DFT results

Within ωB97M-V with measured sublimation enthalpies and rev-vdW-DF2's formation energy of the solid, the reaction Ni(CH2CHCH2)Cp(g) + 2 SiH4(g) → NiSi2(s) + 8/5 CpH(g) + 21/5 H2(g) (remark: this method missed its lab check) is found to have a reaction enthalpy at 298 K of -2.25 eV. The reaction Si-O + NH3 → Si-NH2 + H-O of one molecule with one Si-O bond in phosphosilicate glass with one P to eight Si (modelled as Si32P4O74) (at one 1.63 Å bond picked for a low transition state and for a low product, with the attacked Si bonded to 4 O, and the leaving O to 1 P and 1 Si at an angle of 155° to the bond) was studied in transition-state theory on r2SCAN+rVV10 (remark: not checked against measurements; the glass is a bond-switching model; a higher saddle may lie on the way; no tunnelling or back reaction), where its log10 of the prefactor in s⁻¹ (including the zero-point term, 900 °C) equals 13.2. The reaction O-SiI3* + H → O-SiI2* + HI (ligand's removal by a hydrogen atom; following O-H* + SiI4 → O-SiI3* + HI; the grafted Si is bonded to one O of the surface) on (101)-oriented alpha-cristobalite SiO2 with a silanol number of 4.9 OH/nm2 (all single silanols) (simulation box cross-sectional area: 1.63 nm2) was studied in r2SCAN+rVV10 (remark: not checked against measurements), where its reaction energy (from the separated reactants to the separated products) equals -0.14 eV, its reaction energy (from the separated reactants to the adsorbed products, before desorption) equals -0.51 eV and its desorption energy of the gaseous product equals 0.37 eV. Tricarbonyl(1,3-cyclohexadiene)ruthenium adsorbed on a full inhibitor layer of trimethoxy(propyl)silane (bound by Si(nPr)(OMe)3 → SiC6H15O3* + ½ H2; 1.9 per nm²), less one molecule per cell, on clean (0001) facet of Ru (at a gas pressure of 10 Pa, in a 1.57 nm² simulation cell) was studied in transition-state theory on rev-vdW-DF2//r2SCAN+rVV10 (remark: not checked against measurements; with estimated vibrations), where its log10 of the equilibrium fractional coverage by the intact molecule, ignoring reactions (250 °C) equals -6.1.